First-principles data

With r2SCAN + T-matrix and Boltzmann transport, we obtain for the point defect W_Si in 4H-SiC (4H structure, k site of the Si sublattice, charge state 0, 2S = 2, n_def = 1e20 cm⁻³) (remark: this method missed its lab check; leaves out scattering by the defect's spin or reorientation) a phonon thermal conductivity normal to the c-axis at room temperature of 142 W/m·K and a κph(300 K) along c of 122 W/m·K.